{"formula": "GeN4O2Si2Zr", "sg": "P1, no. 1", "xc": "GGA-PBE", "volumetric mass density [g/cm3]": 3.565, "mean nearest-neighbour (NN) spacing [Å]": 1.729, "unit cell dimension a [Å]": 5.168, "unit-cell parameter b [Å]": 5.614, "lattice parameter c [Å]": 5.633, "average nearest-neighbor distance around Ge (CN = 4) [Å]": 1.845}
{"formula": "LiSSbSe", "sg": "Pm, no. 6", "xc": "GGA-PBE", "volumetric mass density [g/cm3]": 4.205, "mean nearest-neighbour (NN) spacing [Å]": 2.560, "unit cell dimension a [Å]": 5.750, "unit-cell parameter b [Å]": 5.643, "lattice parameter c [Å]": 5.841, "β (conventional cell) [°]": 92.59}